Computed values

## Heusler Ru₂TiAl, spin-orbit: if heavy
isotropic Eliashberg theory in r2SCAN results
r2SCAN superconducting transition temperature from isotropic Eliashberg theory including any spin-orbit correction: 1.8 K

## Sc₂SbTe [P6₃/mmc, No. 194], spin-orbit: if heavy
Eliashberg theory (on r2SCAN's linear response, with PBEsol's spin-orbit correction) results
r2SCAN superconducting transition temperature from isotropic Eliashberg theory including any spin-orbit correction: 0.0 K
superconducting transition temperature from anisotropic Eliashberg theory in r2SCAN, including any correction for spin-orbit coupling: 0.0 K
electron-phonon mass enhancement parameter λ at the r2SCAN level, after any spin-orbit coupling correction: 0.27
ω_log (r2SCAN, with any SOC correction): 17.5 meV
linear specific heat coefficient γel (r2SCAN, incl. any SOC correction): 7.99 mJ/(mol K²)
λ × mean-squared phonon energy: 115 meV²

## Nb12CdSb3 [Fm-3], spin-orbit: if heavy
Eliashberg theory (on r2SCAN's linear response, with PBEsol's spin-orbit correction) results
r2SCAN superconducting transition temperature from isotropic Eliashberg theory including any spin-orbit correction: 24.6 K
superconducting transition temperature from anisotropic Eliashberg theory in r2SCAN, including any correction for spin-orbit coupling: 24.8 K
electron-phonon mass enhancement parameter λ at the r2SCAN level, after any spin-orbit coupling correction: 1.75
ω_log (r2SCAN, with any SOC correction): 15.8 meV
linear specific heat coefficient γel (r2SCAN, incl. any SOC correction): 175.49 mJ/(mol K²)
London magnetic penetration depth of the defect-free crystal (r2SCAN plus any SOC correction): 132 nm

## Mg₂Ni₃Cd₃ [P4/mmm, No. 123], spin-orbit: if heavy
isotropic Eliashberg theory in r2SCAN results
r2SCAN superconducting transition temperature from isotropic Eliashberg theory including any spin-orbit correction: 0.0 K

## Ta₂VWRe₄ [R-3m, No. 166], spin-orbit: if heavy
Eliashberg theory (on r2SCAN's linear response, with PBEsol's spin-orbit correction) results
r2SCAN superconducting transition temperature from isotropic Eliashberg theory including any spin-orbit correction: 0.6 K
superconducting transition temperature from anisotropic Eliashberg theory in r2SCAN, including any correction for spin-orbit coupling: 0.9 K
electron-phonon mass enhancement parameter λ at the r2SCAN level, after any spin-orbit coupling correction: 0.42
ω_log (r2SCAN, with any SOC correction): 21.4 meV
linear specific heat coefficient γel (r2SCAN, incl. any SOC correction): 13.59 mJ/(mol K²)
London magnetic penetration depth of the defect-free crystal (r2SCAN plus any SOC correction): 57 nm

## Cs₇Ag₄ [C2/m, No. 12], spin-orbit: if heavy
isotropic Eliashberg theory in r2SCAN results
remark: relaxed again to a volume 9% larger than its try's
r2SCAN superconducting transition temperature from isotropic Eliashberg theory including any spin-orbit correction: 0.0 K

## Zr₂H₃S₂ [R3m, No. 160], spin-orbit: if heavy
isotropic Eliashberg theory in r2SCAN results
r2SCAN superconducting transition temperature from isotropic Eliashberg theory including any spin-orbit correction: 25.5 K

## Mg₂PtH [I4/mcm, No. 140], spin-orbit: if heavy
Eliashberg theory (on r2SCAN's linear response, with PBEsol's spin-orbit correction) results
r2SCAN superconducting transition temperature from isotropic Eliashberg theory including any spin-orbit correction: 0.0 K
superconducting transition temperature from anisotropic Eliashberg theory in r2SCAN, including any correction for spin-orbit coupling: 0.0 K
electron-phonon coupling parameter λel-ph: 0.31
logarithmically averaged phonon energy ħω_log: 27.2 meV
linear specific heat coefficient γel (r2SCAN, incl. any SOC correction): 2.71 mJ/(mol K²)
λ × mean-squared phonon energy from r2SCAN (SOC correction included, if any): 1071 meV²

## pyrite copper ditelluride, spin-orbit: if heavy
Eliashberg theory (on r2SCAN's linear response, with PBEsol's spin-orbit correction) results
remark: relaxed again to a volume 9% larger than its try's
r2SCAN superconducting transition temperature from isotropic Eliashberg theory including any spin-orbit correction: 1.2 K
superconducting transition temperature from anisotropic Eliashberg theory in r2SCAN, including any correction for spin-orbit coupling: 1.4 K
electron-phonon mass enhancement parameter λ at the r2SCAN level, after any spin-orbit coupling correction: 0.57
linear specific heat coefficient γel (r2SCAN, incl. any SOC correction): 5.75 mJ/(mol K²)

## Zr₁₁Al₇ [P-31m, No. 162], spin-orbit: if heavy
isotropic Eliashberg theory in r2SCAN results
r2SCAN superconducting transition temperature from isotropic Eliashberg theory including any spin-orbit correction: 3.1 K

## Hf₂Nb₃Cu₂ [I4/mmm, No. 139], spin-orbit: if heavy
Eliashberg theory (on r2SCAN's linear response, with PBEsol's spin-orbit correction) results
r2SCAN superconducting transition temperature from isotropic Eliashberg theory including any spin-orbit correction: 7.0 K
superconducting transition temperature from anisotropic Eliashberg theory in r2SCAN, including any correction for spin-orbit coupling: 7.7 K
electron-phonon coupling parameter λel-ph: 0.89
ω_log (r2SCAN, with any SOC correction): 13.2 meV
linear specific heat coefficient γel (r2SCAN, incl. any SOC correction): 24.36 mJ/(mol K²)
London magnetic penetration depth of the defect-free crystal (r2SCAN plus any SOC correction): 55 nm

## Nb₄CoSi [P4/mcc, No. 124], spin-orbit: if heavy
isotropic Eliashberg theory in r2SCAN results
r2SCAN superconducting transition temperature from isotropic Eliashberg theory including any spin-orbit correction: 6.2 K